DFT results

| Formula | Symmetry | System | Method | Remark | Result |
|---|---|---|---|---|---|
| hexagonal GeHfO₄ | P6̄m2 | - | LAK | doubtful | hole mass (harmonic mean over directions) 2.788 m_e |
| Sn2BiNbO6 | Amm2 | - | AM05 | doubtful | hole mass (harmonic mean over directions) 0.833 m_e |
| tetragonal KScSn₂O₆ | P4/mmm | - | SCAN | - | hole mass (harmonic mean over directions) 1.505 m_e |
| In2GaAlN4 | P3m1 | +1% biaxial strain in the (0001) plane, other dimensions held | DFT (PBEsol) | - | hole mass (harmonic mean over directions) 0.254 m_e; energy relative to the unstrained cell 2.737 meV/atom; mean in-plane stress, positive in tension 3.474 GPa |